DFT results

H/Si(100)-(2×1) at 1 ML coverage (one H on each dimerized Si), band of the antisymmetric C-H stretch of CH3 bonded to N (the higher in wavenumber of 2 such; 3 modes per cell) at the reacting site after the step Si-H* + HfCp(NMe2)3 → Si-Hf(C5H5)(NMe2)2* + HNMe2, 1.2 nm² cell
functional: r2SCAN+rVV10
remark: the product may have lower forms
intensity-weighted average harmonic wavenumber: 3079 cm-1
ν_anh (Morse estimate): 2945 cm-1
harmonic wavenumber with deuterium substituted for hydrogen: 2278 cm-1